Calculated properties

- rhombohedral As2CrSe6 (R3): r²SCAN+rVV10 magnetic moment per atom 0.23 μ_B/atom
- IrAl8 (I4/mmm), at 20 GPa: r²SCAN volume 13.4 A^3/atom
- monoclinic AgAu2FrK2Sb2 (C2/m): TASK hole eff. mass (directional harmonic avg.) 0.507 m_e, median optical excitation energy 3.953 eV
- zinc-blende CdS (F-43m), +3% uniaxial strain along [110], other dimensions held: optB88-vdW calculated band gap 0.77 eV; vs expt.: unstrained CdS (sphalerite, F-43m): band gap = 2.42 eV (298 K)
- orthorhombic CH4N2Se (Pmc21), at 1 GPa: rVV10 volume 11.0 A^3/atom
- monoclinic ordered Hf0.5Zr0.5Ag4 (C2/m), +2.4% uniaxial strain along [100]: HSE volume 18.4 A^3/atom
- monoclinic GeO2Se2Sr2 (C2/m): MACE-MPA-0 (machine-learned potential) volume 20.6 A^3/atom
- CO2 (P21/c): HSE (remark: doubtful) average electron effective mass 1.26 m_e
- orthorhombic LaNi4Pb (Cmmm): MACE-MPA-0 (machine-learned potential) (remark: without LO-TO splitting) highest-frequency Γ mode without LO–TO splitting 231 cm⁻¹
- trigonal NbS5TeW2 (P3m1): r²SCAN+D3(BJ) density of states N(E) averaged over approximately E_F ± 0.2 eV 0.309 states/eV per atom, G_Hill 37.05 GPa, modulus of elasticity (Hill average) 91.42 GPa, elastic constant C11 213.2 GPa, elastic constant C12 54.03 GPa, elastic constant C13 12.14 GPa
- tetragonal MnS (P42/mnm), on the lattice of CdS: DFT-LDA magnetic moment per atom 2.49 μ_B/atom
- orthorhombic CuGaHf (Pnma): rSCAN density of states N(E) averaged over approximately E_F ± 0.4 eV 0.571 states/eV per atom
- tetragonal GeO4Pt (I41md): DFT-LDA (remark: doubtful: it includes the strain energy of another functional's geometry) enthalpy of formation -1.46 eV atom⁻¹
- monoclinic Au8Pt3 (C2/m): EAM (force field) (remark: without LO-TO splitting) highest-frequency Γ mode without LO–TO splitting 131 cm⁻¹
- Rh8Co (I4/mmm), at 8 GPa: GGA-PBEsol density of states N(E) averaged over approximately E_F ± 0.2 eV 1.386 states/eV per atom, spin polarization near E_F 9.34 %
- trigonal Ta5W4 (P-3m1): r²SCAN density of states N(E) averaged over approximately E_F ± 0.2 eV 0.788 states/eV per atom